Simulation summary

DFT-PBE gives a (11-20)-oriented LiMnS2 surface [R-3m, no. 166] (3.5 Å film) (remark: not the ground state) a density of electronic states g(E) within roughly 0.2 eV on either side of the Fermi level of 0.271 states/eV per atom, a spin polarization near the Fermi level of 99.95 % and a largest on-site spin moment of 3.509 μB.
AM05 predicts that a thin film exposing the (10-10) face of PtCrSb2 (about 7 Å thick, with Bi for the outermost Sb) has a density of electronic states g(E) within roughly 0.2 eV on either side of the Fermi level of 0.531 states/eV per atom, a spin polarization near the Fermi level of 24.00 % and a largest on-site spin moment of 3.105 μB.
DFT (r2SCAN) predicts that rocksalt ScC has a density of electronic states g(E) within roughly 0.4 eV on either side of the Fermi level of 0.684 states/eV per atom.
r2SCAN+D3(BJ) predicts that ordered Hf0.75Ti0.25S2 [P2/m, no. 10] has an average layer spacing d_avg of 5.819 Å.